First-principles data

As measured, Au (Fm-3m) has a mean surface energy of 1.4 J/m² (solid-vapor). The (001) surface of Au (Im-3m) (14.9 Å film) was studied in EAM (force field), where its surface energy σ equals 0.71 J m⁻².
Within revPBE+D3(BJ), the (110) surface plane of orthorhombic Si₂CGe (Pmn2₁) (9.2-Å-thick slab) (remark: doubtful: it includes the strain energy of another functional's geometry) is found to have a surface energy σ of 1.83 J m⁻².